Computed values

We ran DFT (LDA) on Na3LiBr4 in Pm-3m and found that its hole effective mass (harmonic mean over directions) is 0.840 mₑ, its arithmetic mean of the Voigt and Reuss shear moduli is 15.36 GPa, its Young's modulus E in the Hill approximation is 38.92 GPa, its maximum zone-centre vibrational frequency of the computational cell is 188.1 cm⁻¹, its polycrystalline Poisson's ratio ν (Hill average) is 0.267 and its longitudinal sound velocity v_l (polycrystalline) is 3.689 km s⁻¹.

When HgZn3STe3 in P3m1 is calculated with r²SCAN+rVV10, the formation energy is -0.47 eV per atom.

We ran SevenNet-l3i5 (machine-learned potential) on InHfTe2 in R-3m, #166 and found that its cell volume per atom is 33.5 Å³/atom.

We ran PET-OMat-S (machine-learned potential) on Ag2MgSiS4 in P-42m, #111 and found that its cell volume per atom is 22.1 Å³/atom.

When MgLiBN2 in I-4m2, #119 is calculated with evGW@r²SCAN, the calculated smallest valence-to-conduction band gap at the same k-point is 6.037 eV.

When AlGaNSb in P-4m2, #115 is calculated with DFT-HSE06, the average DOS within approximately ±0.2 eV of the Fermi level is 0.259 states/eV per atom.

When FeMn2CrHf2 in C2/m, #12 is calculated with MACE-MPA-0 (machine-learned potential), the lowest ω_opt(Γ) (< 0 if imaginary) is 121.5 cm⁻¹.

When YAt3 in Cmcm, #63 is calculated with r²SCAN+D3(BJ) (remark: without LO-TO splitting), the maximum zone-center phonon frequency (no LO-TO splitting) is 168 cm⁻¹.

When Mo4Sr2Si3GeC2 in I4mm, #107 is calculated with MACE-MPA-0 (machine-learned potential), the formation energy is -0.28 eV per atom.

When Al2Ni4TiSc in P4/mmm, #123 is calculated with vdW-DF3-opt2, the cell volume per atom is 13.0 Å³/atom.

When Zn3PI3 in Pm is calculated with DFT-PBEsol, the formation energy is -0.56 eV per atom.

We ran DFT-r2SCAN on Zr2YB6 in P6/mmm, #191 and found that its formation energy is -0.91 eV per atom.